- CuIn2MnPt2Ti2 (P-4m2), at the lattice parameters of Ti2MnPt2CuAl2: MACE-MPA-0 (machine-learned potential) G_Hill 46.71 GPa, aggregate Young's modulus Y (VRH) 132.4 GPa, C11 392.5 GPa, C12 138.3 GPa, C13 262.5 GPa, C33 279.7 GPa
- As4Ga7PSb2 (R3m), at the lattice parameters of In7PAs4Sb2: PET-MAD-S 1.6 (machine-learned potential) G_Hill 28.32 GPa, aggregate Young's modulus Y (VRH) 60.79 GPa, C11 62.50 GPa, C12 6.29 GPa, C13 2.69 GPa, C33 65.29 GPa
- Br6CdCs2Pd (I4/mmm): PET-MAD-S 1.6 (machine-learned potential) G_Hill 9.14 GPa, aggregate Young's modulus Y (VRH) 22.98 GPa, C11 34.25 GPa, C12 15.55 GPa, C13 5.72 GPa, C33 24.69 GPa
- Bi2MgSn2 (Cmc2_1): PET-MAD-S 1.6 (machine-learned potential) (remark: doubtful) G_Hill 18.30 GPa, aggregate Young's modulus Y (VRH) 48.28 GPa, Poisson's ratio (Voigt–Reuss–Hill average) 0.319, vL (polycrystal) 2.957 km s⁻¹, transverse acoustic velocity vT in polycrystalline form 1.524 km s⁻¹, Debye temperature from elastic wave velocities 166.0 K
- NiSi2Ti (P4/mmm): PET-OMat-S (machine-learned potential) G_Hill 51.44 GPa, aggregate Young's modulus Y (VRH) 137.9 GPa, Poisson's ratio (Voigt–Reuss–Hill average) 0.341
- CoLaPdSb2 (P4/nmm): SevenNet-0 (machine-learned potential) G_Hill 24.97 GPa, aggregate Young's modulus Y (VRH) 69.41 GPa, C11 144.6 GPa, C12 70.33 GPa, C13 95.65 GPa, C33 136.5 GPa
- ordered Mo3Sn0.5Ge0.5 (P4/mmm): PET-MAD-S 1.6 (machine-learned potential) G_Hill 64.32 GPa, aggregate Young's modulus Y (VRH) 174.0 GPa, C11 282.3 GPa, C12 151.9 GPa, C13 155.1 GPa, C33 285.9 GPa
- LaCoAlGa (Cmc21): PET-OMat-S (machine-learned potential) G_Hill 32.18 GPa, aggregate Young's modulus Y (VRH) 84.34 GPa, Poisson's ratio (Voigt–Reuss–Hill average) 0.311, vL (polycrystal) 4.277 km s⁻¹, transverse acoustic velocity vT in polycrystalline form 2.242 km s⁻¹, Debye temperature from elastic wave velocities 279.3 K